Compound & System & Functional & Remark & log10 of net reaction events per site per second at 150 °C, disregarding competing reactions & log10 of net reaction events per site per second at 250 °C, disregarding competing reactions & log10 of net reaction events per site per second at 350 °C, disregarding competing reactions & log10 of net reaction events per site per second at 450 °C, disregarding competing reactions \\
\hline
SiOCH model surface of methylated a-SiO2 (2.8 Si-CH3/nm², 1.4 OH/nm²) & reaction O-H* + Si(nPr)(OMe)3 → O-Si(nPr)(OMe)2* + MeOH (Si(nPr)(OMe)3 = trimethoxy(propyl)silane), 1.45 nm² slab cell, gas phase at 10 Pa & transition-state theory on ωB97M-V//r2SCAN+rVV10 & r2SCAN+rVV10 missed its lab check on sticking probabilities; one patch of a glass that a learned potential made; the saddle covers only part of the step; the slab may have a lower form & -7.3 & -6.8 & -6.5 & -6.3 \\